Calculated properties

Crystal  System  Functional  Result
intermediate 2 of the SiH2(OH)-Ge(GeH3)3 + OH⁻ reaction in water (Si–Ge scission, cluster model of SiGe)  3 further explicit waters, etchant at 1 mol/L, associative path; at this point: with the bond broken and a new group on the center  ωB97M-V/SMD//B3LYP-D4  charge of the central Si in Knizia's intrinsic atomic orbital scheme 1.37 e; leaving-germanium IAO charge -0.43 e
second intermediate in the aqueous cleavage of the Si-Si bond of SiH2F-SiH3 (a cluster model of silicon) by F⁻  3 further explicit waters, etchant at 1 mol/L, associative path; at this point: with the bond broken and a new group on the center  ωB97M-V/SMD//B3LYP-D4  charge of the central Si in Knizia's intrinsic atomic orbital scheme 1.47 e; leaving-silicon IAO charge -0.30 e
intermediate in the aqueous cleavage of the Si-Si bond of Si(SiH3)(OH)2-SiH3 (a cluster model of silicon) by water  3 further explicit waters, in pure water, direct path with no adduct; at this point: with the bond broken and a new group on the center  ωB97M-V/SMD//B3LYP-D4  charge of the central Si in Knizia's intrinsic atomic orbital scheme 1.53 e; leaving-silicon IAO charge -0.22 e
the second transition state in the aqueous cleavage of the Si-Si bond of SiH2(SiH3)-SiH3 (a cluster model of silicon) by water (helped by F⁻)  3 further explicit waters, etchant at 1 mol/L, direct path with no adduct; at this point: H transfer  ωB97M-V/SMD//B3LYP-D4  charge of the central Si in Knizia's intrinsic atomic orbital scheme 0.83 e; leaving-silicon IAO charge -0.05 e
the second intermediate in the aqueous cleavage of the Si-Si bond of Si(GeH3)2(OH)-SiH3 (a cluster model of SiGe) by F⁻  3 further explicit waters, etchant at 1 mol/L, associative path; at this point: with the bond broken and a new group on the center  ωB97M-V/SMD//B3LYP-D4  charge of the central Si in Knizia's intrinsic atomic orbital scheme 1.16 e; leaving-silicon IAO charge -0.24 e; Wiberg bond order of the new Si–F bond 0.59
second transition state in the aqueous cleavage of the Si-Si bond of Si(SiH3)3-SiH3 (a cluster model of silicon) by F⁻  3 further explicit waters, etchant at 1 mol/L, direct path with no adduct; at this point: Si-O forms and H transfer  ωB97M-V/SMD//B3LYP-D4  charge of the central Si in Knizia's intrinsic atomic orbital scheme 0.54 e; leaving-silicon IAO charge -0.03 e; Si-O WBO (bond being formed) 0.20
third transition state in the aqueous cleavage of the Si-Si bond of Si(SiH3)2(OH)-SiH3 (a cluster model of silicon) by HO2⁻ (keeping its O-O bond)  3 further explicit waters, etchant at 1 mol/L, associative path; at this point: H transfer  ωB97M-V/SMD//B3LYP-D4  charge of the central Si in Knizia's intrinsic atomic orbital scheme 1.01 e; leaving-silicon IAO charge -0.06 e
transition state 2 for aqueous-phase rupture of the Si–Ge bond by H₂O with HF assistance in a SiH2(GeH3)-GeH3 cluster representing SiGe  3 further explicit waters, etchant at 1 mol/L, direct path with no adduct; at this point: 4 H transfers  ωB97M-V/SMD//B3LYP-D4  charge of the central Si in Knizia's intrinsic atomic orbital scheme 0.87 e; leaving-germanium IAO charge -0.14 e